Computed values

r²SCAN+rVV10 predicts that C13H10N2O6 (space group P-1) has an electron density of states mass of 5.7 m_e, an effective density of conduction states at 300 K of 3.5e+20 per cm³, a distance to the next conduction band of 0.13 eV, a hole density of states mass of 25 m_e, an effective density of valence states at 300 K of 3.2e+21 per cm³ and a distance to the next valence band of 0.00 eV.

r2SCAN predicts that tetragonal CaC4O4 (space group I41/amd) has an electron density of states mass of 4.3 m_e, an effective density of conduction states at 300 K of 2.2e+20 per cm³, a distance to the next conduction band of 0.00 eV, a hole mass of 4.1 m_e, a hole density of states mass of 12 m_e and an effective density of valence states at 300 K of 9.9e+20 per cm³.

r2SCAN predicts that Cs2AuF6 (space group C2/m) has an electron density of states mass of 15 m_e, an effective density of conduction states at 300 K of 1.5e+21 per cm³, a distance to the next conduction band of its spin of 0.00 eV, a hole density of states mass of 23 m_e, an effective density of valence states at 300 K of 2.7e+21 per cm³ and a distance to the next valence band of its spin of 1.27 eV.

r²SCAN+rVV10 gives monoclinic Cs2SiTeS2 (space group C2/m) an electron density of states mass of 2.7 m_e, an effective density of conduction states at 300 K of 1.1e+20 per cm³, a distance to the next conduction band of 0.33 eV, a hole mass of 1.5 m_e, a hole density of states mass of 2.2 m_e and an effective density of valence states at 300 K of 8e+19 per cm³.

r²SCAN+rVV10 predicts that trigonal Sr2SBr2 (space group P-3m1) has an electron density of states mass of 1.5 m_e, an effective density of conduction states at 300 K of 4.4e+19 per cm³, a distance to the next conduction band of 1.98 eV, a hole mass of 1.4 m_e, a hole density of states mass of 1.4 m_e and an effective density of valence states at 300 K of 4e+19 per cm³.

r²SCAN+rVV10 predicts that monoclinic CsAuSiSe3 (space group C2/m) has an electron density of states mass of 0.76 m_e, an effective density of conduction states at 300 K of 1.7e+19 per cm³, a distance to the next conduction band of 0.19 eV, a hole mass of 0.95 m_e, a hole density of states mass of 0.97 m_e and an effective density of valence states at 300 K of 2.4e+19 per cm³.

r2SCAN gives monoclinic K3Ho2ScO6 (space group C2/m) an electron density of states mass of 1.4 m_e, an effective density of conduction states at 300 K of 4e+19 per cm³, a distance to the next conduction band of 0.72 eV, a hole mass of 2.1 m_e, a hole density of states mass of 4.0 m_e and an effective density of valence states at 300 K of 2e+20 per cm³.

r²SCAN+U predicts that monoclinic Ce(OH)2F (space group P21/m) has an electron density of states mass of 43 m_e, an effective density of conduction states at 300 K of 7e+21 per cm³, a distance to the next conduction band of its spin of 0.00 eV and a distance to the next valence band of its spin of 0.00 eV.

r2SCAN predicts that orthorhombic LiPbPO4 (space group Pna21) has an electron density of states mass of 1.8 m_e, an effective density of conduction states at 300 K of 6.2e+19 per cm³, a distance to the next conduction band of 0.00 eV, a hole mass of 5.1 m_e, a hole density of states mass of 6.1 m_e and an effective density of valence states at 300 K of 3.8e+20 per cm³.

r²SCAN+U gives orthorhombic NaMoO(P2O7) (space group P212121) an electron density of states mass of 22 m_e, an effective density of conduction states at 300 K of 2.6e+21 per cm³, a distance to the next conduction band of its spin of 0.00 eV, a hole mass of 6.7 m_e, a hole density of states mass of 15 m_e and an effective density of valence states at 300 K of 1.5e+21 per cm³.

r2SCAN predicts that tetragonal Sr2CuO2Cl2 (space group I4/mmm) has an electron density of states mass of 2.5 m_e, an effective density of conduction states at 300 K of 1e+20 per cm³, a distance to the next conduction band of its spin of 4.02 eV, a hole mass of 0.58 m_e, a hole density of states mass of 2.4 m_e and an effective density of valence states at 300 K of 9.5e+19 per cm³.

r2SCAN gives tetragonal RbKCdO2 (space group I4mm) an electron density of states mass of 0.81 m_e, an effective density of conduction states at 300 K of 1.8e+19 per cm³, a distance to the next conduction band of 3.57 eV, a hole mass of 3.3 m_e, a hole density of states mass of 5.6 m_e and an effective density of valence states at 300 K of 3.3e+20 per cm³.

r2SCAN gives monoclinic ScPuO5 (space group C2/c) an electron density of states mass of 3.7 m_e, an effective density of conduction states at 300 K of 1.7e+20 per cm³, a distance to the next conduction band of its spin of 0.03 eV, a hole mass of 2.6 m_e, a hole density of states mass of 7.1 m_e and an effective density of valence states at 300 K of 4.8e+20 per cm³.

r²SCAN+U predicts that triclinic K4CrO4 (space group P-1) has an electron density of states mass of 0.76 m_e, an effective density of conduction states at 300 K of 1.7e+19 per cm³, a distance to the next conduction band of its spin of 0.51 eV, a distance to the conduction bottom of the other spin of 0.05 eV, a hole mass of 12 m_e and a hole density of states mass of 8.4 m_e.

r2SCAN gives monoclinic K2Mg2Nb4O13 (space group C2/m) an electron density of states mass of 6.9 m_e, an effective density of conduction states at 300 K of 4.5e+20 per cm³, a distance to the next conduction band of 0.94 eV, a hole mass of 6.7 m_e, a hole density of states mass of 8.6 m_e and an effective density of valence states at 300 K of 6.3e+20 per cm³.

r²SCAN+rVV10 predicts that trigonal Fr2PaCl6 (space group P-3m1) has an electron density of states mass of 11 m_e, an effective density of conduction states at 300 K of 9.6e+20 per cm³, a distance to the next conduction band of its spin of 0.00 eV, a distance to the conduction bottom of the other spin of 0.40 eV, a hole density of states mass of 19 m_e and an effective density of valence states at 300 K of 2.1e+21 per cm³.